EuCo6Sn6 (space group No. 191) was studied in PBE+U, where its net spin moment equals 0.46 μB/atom.
Within r2SCAN, D03 Fe3Ni (12 GPa) is found to have a net spin moment of 2.25 μB/atom.
Within PBE, FeNi3B4 (space group No. 6) ([010], [001] shear strain component = +3.6%) is found to have a Fermi-level density of states of 0.410 states/eV per atom, a spin polarization near E_F of -11.11 % and a maximum local spin moment of 0.920 Bohr magnetons.
Within SevenNet-l3i5 (machine-learned potential), Sr2PbTiO6 (space group No. 99) is found to have a single-crystal elastic constant C44 of 33.28 GPa, a ν_VRH of 0.282, a longitudinal wave velocity of the polycrystalline aggregate of 4.081 km s⁻¹, a speed of sound (shear waves, polycrystal) of 2.249 km s⁻¹ and an elastic Debye temperature θ_D of 302.2 K.